[RPBE] interstitial B at the (211) twin boundary in θ-CuAl2, solute coverage of one atom per 0.74 nm² (remark: not checked against measurements): E_seg at the most stable site, relative to a bulk CuAl2 interstitial site (negative = bound) = -0.53 eV